Simulation summary

[HSE06] NiCl2 (P63mc), sheet, 1 layer: ionization potential = 8.07 eV
[HISS] Rh2NiZn3 (P-3m1), Al substituting for Zn (next to 1 Ni, 7 Rh and 6 Zn), 1 in 18: density of electronic states g(E) within roughly 0.4 eV on either side of the Fermi level = 0.233 states/eV per atom